W3Tc [Pm-3n] by PBEsol => density 17.48 g/cm^3, mean NN distance 2.563 angstrom, a 4.979 angstrom, mean distance between the technetium site and the 12 closest atoms 2.783 angstrom
Sr₂RuNbO₆ [C2/m, monoclinic], +1.6% biaxial strain parallel to (001), zero out-of-plane strain by RPBE => magnetic moment 0.10 μB per atom
NbWSe₃Te [P3m1, trigonal], (0001) in-plane biaxial strain of -3% by PBE+D3(BJ) => a 3.285 angstrom, cell parameter along the c axis 13.22 angstrom, density 8.623 g/cm^3, mean NN distance 2.587 angstrom, shortest W–X distance (X in the first shell) 2.534 angstrom, longest W bond length in the first coordination shell 2.536 angstrom
LaTiGe [P4/nmm], on the lattice of YTiGe by r2SCAN => DOS within ~0.2 eV of E_F 1.047 states/eV per atom
MgIn3 [P4/mmm], started as Cmmm by PBE => formation energy from the elements -0.04 eV/atom
Sc₂YN₃ [I4/mmm, tetragonal], (001) in-plane biaxial strain of -0.8% by PET-OMat-S (machine-learned potential) => strain-induced change in total energy 1.994 meV/atom, mean in-plane stress (negative in compression) -3.210 GPa
CuMnSe₂ [P3m1, trigonal] by PET-OMat-S (machine-learned potential) => average volume per atom 22.4 Å^3/atom
WSeTe, ultrathin sheet, in-plane strain: -0.5%, biaxial by PW91 => calculated minimum direct energy gap 1.577 eV
Ta₄B₃ [R3m, rhombohedral] by PBEsol => DOS within ~0.2 eV of E_F 0.498 states/eV per atom
VNbS4, sheet, +1% biaxial strain in its plane by optB86b-vdW (remark: doubtful) => work function φ 6.12 eV
InAl4P5 [R3m] by HSE06 => calculated minimum direct energy gap 2.758 eV
Zr₂TiO₆ [P3̄m1, trigonal], pressure: 3 GPa by PBE => a 3.565 angstrom, cell parameter along the c axis 8.568 angstrom, density 5.747 g/cm^3, mean NN distance 2.121 angstrom, shortest Zr–X distance (X in the first shell) 2.167 angstrom, longest Zr bond length in the first coordination shell 2.262 angstrom
BaSrHf₂O₆ [P4/mmm, tetragonal] by PBEsol => a 4.141 angstrom, cell parameter along the c axis 8.282 angstrom, density 7.925 g/cm^3, mean NN distance 2.234 angstrom
magnesium germanium nitride [R3m, rhombohedral], (0001) in-plane biaxial strain of +1.6% by WC => average volume per atom 12.6 Å^3/atom
ordered Sn₀.₅Ge₀.₅ [P6₃mc, hexagonal] by PBE => bulk modulus B 46 GPa
wurtzite gallium mononitride, (0001) in-plane biaxial strain of -2% by PBE => a 3.154 angstrom, cell parameter along the c axis 5.291 angstrom, density 6.101 g/cm^3, mean NN distance 1.943 angstrom, shortest Ga–X distance (X in the first shell) 1.943 angstrom, longest Ga bond length in the first coordination shell 1.968 angstrom [measured: GaN (wurtzite, P63mc): a = 3.189, c = 5.186 Å (single crystal, 5e+19 carriers per cm³, 298 K, high-pressure grown platelets); unstrained GaN (hexagonal, P63mc): density 6.1 g/cm³ (293 K)]